First-principles data

CdHgSe₂ (space group P-4m2), ε_biax = +1% in the (001) plane by PBE -> lattice parameter a 4.457 Å, cell parameter along the c axis 6.124 Å, theoretical density 6.428 g/cm^3, average nearest-neighbor distance 2.698 Å, minimum first-shell coordination distance d_min of Se 2.692 Å, d_max from Se to its first coordination shell 2.716 Å